1. Ir [No. 225], decohesion at a (111) layer of tantalum atoms substituting for iridium, 3.91 Ta atoms/nm² (1 per 4 primitive surface cells), charge-neutral supercell, cleaved between atomic layers 2.22 Å apart: r2SCAN (remark: not checked against measurements) change in rigid work of separation per Ta atom relative to the pure crystal 0.50 eV, critical cleavage stress σc for rigid separation 43.5 GPa, relative shift of the maximum traction from the pure-crystal value 2.4 %